With r2SCAN+rVV10, we obtain for orthorhombic CoCuCrS<sub>4</sub> (space group P222, orthorhombic) (remark: doubtful) an energy of formation of -0.54 eV per atom.
With LDA, we obtain for tetragonal Cu<sub>2</sub>MgSiS<sub>4</sub> (space group I-42m, tetragonal) an energy of formation of -0.84 eV per atom.
Calculations on ZrPdCu4 (space group F-43m) with HSE06 yield an energy of formation of -0.34 eV per atom.
With PBEsol, we obtain for Ga3B2NP4 (space group R3m) an energy of formation of -0.19 eV per atom.
With r2SCAN, we obtain for monoclinic Cu<sub>2</sub>ZnSiS<sub>2</sub>Te<sub>2</sub> (space group C2, monoclinic) an energy of formation of -0.42 eV per atom.
With PBEsol, we obtain for Sr2Ag (space group Pnnm) an energy of formation of -0.12 eV per atom.
Calculations on cubic MgScNi<sub>4</sub> (space group F-43m, cubic) with vdW-DF2 (remark: doubtful: it includes the strain energy of another functional's geometry) yield an energy of formation of -0.42 eV per atom.
With r2SCAN, we obtain for AgCu2Bi (space group Pmmn) an energy of formation of 0.21 eV per atom.
With PBEsol, we obtain for rhombohedral Ba<sub>3</sub>La<sub>4</sub>S<sub>9</sub> (space group R3, rhombohedral) an energy of formation of -2.12 eV per atom.
With r2SCAN+D3(BJ), we obtain for rhombohedral La<sub>2</sub>CuZn (space group R3m, rhombohedral) an energy of formation of -0.18 eV per atom.
Calculations on monoclinic Sc<sub>6</sub>Tl<sub>2</sub>InS<sub>3</sub> (space group C2/m, monoclinic) with HSE06 yield an energy of formation of -1.26 eV per atom.
Calculations on SrInGe (space group C2/m) with r2SCAN yield an energy of formation of -0.57 eV per atom.
Calculations on monoclinic BeZnCd<sub>4</sub>Se<sub>6</sub> (space group Cm, monoclinic) with PBEsol yield an energy of formation of -0.61 eV per atom.
With r2SCAN+SOC, we obtain for cubic V<sub>6</sub>PtGa (space group Pm-3, cubic) an energy of formation of -0.38 eV per atom.
With WC, we obtain for trigonal Na<sub>2</sub>BaS<sub>2</sub> (space group P-3m1, trigonal) an energy of formation of -1.63 eV per atom.
With PBEsol, we obtain for trigonal GaAl<sub>5</sub>P<sub>5</sub>Sb (space group P3m1, trigonal) an energy of formation of -0.43 eV per atom.
With RPA@r2SCAN, we obtain for tetragonal trilithium phosphate (space group I-42m, tetragonal) an energy of formation of -2.59 eV per atom. As measured, Li3PO4 (phase not stated) has a formation enthalpy of -2095.8 kJ/mol (298.15 K).
With HSE06, we obtain for monoclinic Zr<sub>2</sub>FeGe (space group P2<sub>1</sub>/m, monoclinic) (remark: doubtful: it relaxed to a cell whose proportions differ from the given one's by over 8%) an energy of formation of -0.24 eV per atom.
Calculations on Mg2LaTaSe6 (space group R-3) with optB86b-vdW (remark: doubtful: it includes the strain energy of another functional's geometry) yield an energy of formation of -1.14 eV per atom.
With MACE-MPA-0 (machine-learned potential), we obtain for tetragonal Li<sub>2</sub>TlAsTe<sub>4</sub> (space group I-42m, tetragonal) an energy of formation of -0.40 eV per atom.
Calculations on orthorhombic InAl<sub>3</sub>N<sub>3</sub>P (space group Amm2, orthorhombic) with vdW-DF2 yield an energy of formation of -0.68 eV per atom.
With AM05, we obtain for Ni5GeAs (space group P4/mmm) (remark: doubtful: it includes the strain energy of another functional's geometry) an energy of formation of -0.23 eV per atom.
Calculations on tetragonal VFe<sub>3</sub> (space group I4/mmm, tetragonal) with r2SCAN (remark: doubtful) yield an energy of formation of -0.02 eV per atom.
Calculations on Rh2CuAl2 (space group P3m1) with LDA yield an energy of formation of -0.50 eV per atom.
Calculations on MgZn2Se2Te (space group Cm) with PET-OMat-S (machine-learned potential) yield an energy of formation of -0.79 eV per atom.
With r2SCAN+rVV10, we obtain for trigonal GeBiSe<sub>3</sub> (space group P-31m, trigonal) (remark: doubtful: it includes the strain energy of another functional's geometry) an energy of formation of -0.38 eV per atom.
Calculations on monoclinic KLi<sub>2</sub>PO<sub>3</sub>S (space group Cm, monoclinic) with r2SCAN yield an energy of formation of -2.15 eV per atom.
With LDA, we obtain for tetragonal TaTiW<sub>3</sub> (space group I4mm, tetragonal) an energy of formation of -0.07 eV per atom.
With r2SCAN, we obtain for Ag2ScGaSe2Te2 (space group C2) an energy of formation of -0.69 eV per atom.
Calculations on trigonal Pt<sub>3</sub>Cd<sub>2</sub> (space group P-3m1, trigonal) with LDA yield an energy of formation of -0.15 eV per atom.
Calculations on BaPt2Au4 (space group I4/mmm) with mBEEF yield an energy of formation of -0.36 eV per atom.
With optB88-vdW, we obtain for NaLi3Be2Te3S (space group Cm) (remark: doubtful: it includes the strain energy of another functional's geometry) an energy of formation of -0.87 eV per atom.